First-principles data

Calculations on the (100) surface of Ba1 Bi2 Rh2 (space group P2₁/m) with r²SCAN+rVV10 yield a surface energy of 0.86 J/m².